First-principles data

| formula | space group | system | method | result |
|---|---|---|---|---|
| WP2 | Cmc21, no. 36 | Al_W defect, with 25% aluminum | MN12-L | density of states within about 0.4 eV of the Fermi level 0.270 states/eV per atom |
| InSrB2O6 | R-3, no. 148 | Si_B defect, sublattice concentration 1/8 | DFT (r2SCAN) | lattice constant a 4.966 Å; lattice constant c 17.32 Å; mean distance from the doped site to its 3 nearest neighbours 1.677 Å; change in volume per atom -1.406 % |
| Nb2NiPtSi4 | P-4m2 | - | SOGGA | volume 14.1 Å³ per atom |
| chalcopyrite CdGeAs2 | I-42d | Si substituting for Ge, 1 in 8 | MACE-MPA-0+D3(BJ) (machine-learned potential) | substitution energy -0.15 eV |